Within HSE06, NaCd2InTe4 (I-42m, tetragonal) is found to have a theoretical minimum direct band gap of 1.69 eV, a density of 4.91 g/cm³ and an E_hull (compound itself excluded from the hull) of 13 meV atom⁻¹. Within HSE06, Na3PbF6 (P21/c, monoclinic) is found to have a theoretical minimum direct band gap of 1.30 eV. Within r2SCAN, CsRu(PO4)2 (C2/m, monoclinic) is found to have a theoretical minimum direct band gap of 1.04 eV. Within PBE, K2AuOI (Imma, orthorhombic) is found to have a theoretical minimum direct band gap of 1.60 eV. Ba3ZnON2 (P4/mmm) was studied in HSE06, where its theoretical minimum direct band gap equals 1.29 eV. Na5B3O6(C2O4) (P-1) was studied in HSE06, where its theoretical minimum direct band gap equals 5.56 eV. Within HSE06, K2BiTaO6 (Cmmm, orthorhombic) is found to have a theoretical minimum direct band gap of 0.92 eV. Within HSE06, samarium sesquioxide (C2/m, monoclinic) (remark: 4f levels left out) is found to have a theoretical minimum direct band gap of 5.41 eV. In experiments on Sm2O3 (B-form, C2/m), the optical gap is 5.04 eV (film, 298 K, UV absorption edge).